DFT results

## Li3BiS4 (space group I-42m)
PET-MAD-S 1.6 (machine-learned potential) results
bulk modulus: 30 GPa

## monoclinic Cu3 In1 O6 Rh2 (space group C2/m)
DFT (PBEsol) results
bulk modulus: 165 GPa

## monoclinic Ag1 Al6 Cu1 Nb4 (space group C2/m)
DFT (PBEsol) results
bulk modulus: 146 GPa

## trigonal Au1 Cu1 Pd1 Sn2 (space group P3m1)
DFT (PBEsol) results
bulk modulus: 113 GPa

## trigonal Bi3 I4 Sb1 Te4 (space group P3m1)
rVV10 results
bulk modulus: 24 GPa

## MgAg2SiS4 (space group I-42m)
SevenNet-l3i5 (machine-learned potential) results
bulk modulus: 57 GPa

## tetragonal C1 N3 Ta1 V3 (space group P4mm)
DFT (PBEsol) results
bulk modulus: 328 GPa

## tetragonal Pb1 Sn1 (space group P4/mmm)
PET-OMAD-S (machine-learned potential) results
bulk modulus: 48 GPa

## orthorhombic Ag1 W2 (space group Fmmm)
EAM (force field) results
bulk modulus: 203 GPa

## trigonal In2 Rh2 Sn1 (space group P-3m1)
hybrid DFT (HSE06) results
bulk modulus: 137 GPa

## tetragonal Ag1 Cu1 Zr2 (space group P4/mmm)
DFT (PBEsol) results
bulk modulus: 119 GPa

## tetragonal Co1 Hf4 Pd1 (space group P4/mmm)
MACE-MPA-0 (machine-learned potential) results
bulk modulus: 129 GPa

## monoclinic Br2 Cl1 I1 (space group C2/m)
PET-OMAD-S+D3(BJ) (machine-learned potential) results
bulk modulus: 15 GPa

## PtCu2Al (space group P4/mmm)
DFT (PBEsol) results
bulk modulus: 185 GPa

## orthorhombic Fe1 Ga12 Ru3 (space group Amm2)
PET-OMat-S+D3(BJ) (machine-learned potential) results
bulk modulus: 113 GPa

## BaCdCO3F2 (space group P63/m)
DFT (PBEsol) results
bulk modulus: 62 GPa

## tetragonal Cd1 S3 Zn2 (space group I-4m2)
DFT (PBEsol) results
bulk modulus: 72 GPa

## hexagonal Ge1 Pt1 Y1 (space group P6₃mc)
DFT (PBEsol) results
bulk modulus: 115 GPa

## tetragonal As1 Bi1 Rh2 Ti2 (space group P-4m2)
hybrid DFT (HSE06) results
bulk modulus: 160 GPa

## orthorhombic Cu1 Rb1 Se2 Zn1 (space group Cmme)
DFT (PBEsol) results
bulk modulus: 23 GPa

## Hf2TiSe3Te3 (space group P3m1)
HSE06+D3(BJ) results
bulk modulus: 39 GPa

## tetragonal Au2 Ni1 (space group I4/mmm)
BEEF-vdW results
bulk modulus: 129 GPa

## Y2ZnSi2 (space group Immm)
hybrid DFT (HSE06) results
bulk modulus: 87 GPa

## monoclinic O6 Pb3 W1 (space group C2/m)
HSEsol results
bulk modulus: 85 GPa

## orthorhombic Au4 Rh3 Ru1 (space group C222)
DFT (r2SCAN) results
bulk modulus: 214 GPa

## orthorhombic Al2 Hf1 Rh6 Sc3 (space group Immm)
DFT (PBEsol) results
bulk modulus: 178 GPa

## monoclinic La4 S1 Sc4 Se1 (space group C2/m)
SevenNet-l3i5 (machine-learned potential) results
bulk modulus: 44 GPa

## monoclinic Al1 La1 S1 Se1 (space group Pm)
PET-MAD-S 1.6+D3(BJ) (machine-learned potential) results
bulk modulus: 59 GPa

## rhombohedral Ba4 H1 I1 N2 (space group R-3m)
PET-MAD-S 1.6 (machine-learned potential) results
bulk modulus: 37 GPa

## monoclinic Ag1 S6 Sb3 (space group C2/m)
PET-OMAD-S (machine-learned potential) results
bulk modulus: 33 GPa

## triclinic Ag2 Br4 Ga1 I4 In1 (space group P1)
DFT (PBEsol) results
bulk modulus: 6 GPa

## rhombohedral In1 S2 Sc1 (space group R3m)
DFT (PBEsol) results
bulk modulus: 52 GPa